First-principles data

Crystal, System, Method, Remark, "kiz (Maxwellian, Te = 2 eV) [m³/s]", "kiz (Maxwellian, Te = 3 eV) [m³/s]", "kiz (Maxwellian, Te = 5 eV) [m³/s]", "kiz (Maxwellian, Te = 10 eV) [m³/s]"
gaseous BMeI, name: iodo(methyl)boron, binary-encounter-Bethe (BEB) theory on Hartree-Fock orbitals with an ωB97M-V threshold, not checked against measurements, 6.4e-16, 3.9e-15, 2e-14, 8.8e-14